First-principles data

## lisiguangite (BiCuPtS3)
HSE results
calculated band gap E_g: 1.28 eV

## RbBa2Ni2F9 in R3m, No. 160
r2SCAN+U results
calculated band gap E_g: 5.26 eV